DFT results

According to ωB97X-D3(BJ), the gas-phase protolysis YCl3 + (CH3)3CNH2 → Y((CH3)3CNH)Cl2 + HCl has a length of the reacting Y–Cl bond in the first reactant of 2.43 Å, an Y–Cl Mayer bond order in the first reactant (reacting bond) of 1.02, a Hirshfeld stockholder charge of the first reactant's yttrium atom of 0.87 e, a r(H-N) for the reacting bond of reactant 2 of 1.02 Å and a BO_Mayer(H–N) of the reacting bond in reactant 2 of 0.99.

At the ωB97X-D3(BJ) level, the homogeneous gas-phase silylation step YCl₃ + SiHCl₃ → Y(SiCl₃)Cl₂ + HCl shows a length of the reacting Y–Cl bond in the first reactant of 2.43 Å, an Y–Cl Mayer bond order in the first reactant (reacting bond) of 1.02, a Hirshfeld stockholder charge of the first reactant's yttrium atom of 0.87 e, a r(H-Si) for the reacting bond of reactant 2 of 1.47 Å and a BO_Mayer(H–Si) of the reacting bond in reactant 2 of 0.94.